rutile TiO2 ((111) film strained 50% of the way to the lattice of MoO2, space group C2/c) was studied in r2SCAN+rVV10 (remark: not checked against measurements), where its fraction of O character at the top of the valence band equals 0.96 and its normalised weight w_Ti at the conduction band edge equals 0.96.
rutile-phase TiO₂ with 1 substitutional Zr on the Ti sublattice per 8-formula-unit supercell ((001)-oriented film under +2% biaxial strain, space group C2) was studied in r2SCAN+rVV10 (remark: not checked against measurements), where its fraction of O character at the top of the valence band equals 0.96 and its normalised weight w_Ti at the conduction band edge equals 0.95.
rutile TiO2 with 2 Al for Ti and 2 F for O in 8 formula units (lowest arrangement found, stress-free, space group Cm) was studied in r2SCAN+rVV10 (remark: not checked against measurements), where its fraction of O character at the top of the valence band equals 0.95, its normalised weight w_Ti at the conduction band edge equals 0.92 and its normalised weight w_O at the conduction band edge equals 0.07.
Within r2SCAN+rVV10, anatase TiO2 with 1 Al for Ti and 1 F for O in 16 formula units (lowest arrangement found, stress-free, space group Pm) (remark: not checked against measurements) is found to have a fraction of O character at the top of the valence band of 0.98 and a normalised weight w_Ti at the conduction band edge of 0.97.
perovskite BaTiO3 with 2 Sn for Ti in 8 formula units (one quasi-random cell, stress-free, space group Cm) was studied in r2SCAN+rVV10 (remark: not checked against measurements), where its fraction of O character at the top of the valence band equals 0.99, its normalised weight w_Ti at the conduction band edge equals 0.86 and its normalised weight w_O at the conduction band edge equals 0.12.
Within r2SCAN+rVV10, PbTiO₃ with the perovskite structure (SG P4mm, σij = 0) (remark: not checked against measurements; functionals give different forms of the perovskite cell) is found to have a fraction of O character at the top of the valence band of 0.66, a fraction of Pb character at the top of the valence band of 0.33 and a normalised weight w_Ti at the conduction band edge of 0.98.
La/Ga co-doped CaTiO₃ perovskite (2 La replacing Ca and 2 Ga replacing Ti per 8 f.u.) (one quasi-random cell, stress-free, space group Pm) was studied in r2SCAN+rVV10 (remark: not checked against measurements), where its fraction of O character at the top of the valence band equals 0.94 and its normalised weight w_Ti at the conduction band edge equals 0.94.
Within r2SCAN+rVV10, Al-doped rutile TiO₂ with 2 Al replacing Ti and 1 O vacancy per 16 formula units (lowest-energy config. found, fully strained (110) epi film on SnO₂, SG P1) (remark: not checked against measurements; the rutile cell can't hold a distortion that may lower it; for one orientation of the dopants) is found to have a fraction of O character at the top of the valence band of 0.99, a normalised weight w_Ti at the conduction band edge of 0.92 and a normalised weight w_O at the conduction band edge of 0.07.
SrSnO₃ with the perovskite structure (stress-free Pnma structure) was studied in r2SCAN+rVV10 (remark: not checked against measurements), where its fraction of O character at the top of the valence band equals 0.95, its normalised weight w_O at the conduction band edge equals 0.49 and its normalised weight w_Sn at the conduction band edge equals 0.46.
Al/F co-doped CaTiO₃ perovskite (1 Al replacing Ti and 1 F replacing O per 8 f.u.) (lowest-energy configuration found, zero stress, space group P1) was studied in r2SCAN+rVV10 (remark: not checked against measurements), where its fraction of O character at the top of the valence band equals 0.94 and its normalised weight w_Ti at the conduction band edge equals 0.94.
Within r2SCAN+rVV10, a (001) rs-SrO/rs-BaO SL (alternating 2 and 2 cation layers, stress-free, space group P4/nmm) (remark: not checked against measurements) is found to have a fraction of O character at the top of the valence band of 0.85, a fraction of Ba character at the top of the valence band of 0.14, a normalised weight w_Ba at the conduction band edge of 0.66 and a normalised weight w_Sr at the conduction band edge of 0.31.
Within r2SCAN+rVV10, perovskite BaTiO3 ((111) film clamped to the lattice of SrRuO3, space group R3m) (remark: not checked against measurements) is found to have a fraction of O character at the top of the valence band of 0.99, a normalised weight w_Ti at the conduction band edge of 0.91 and a normalised weight w_O at the conduction band edge of 0.07.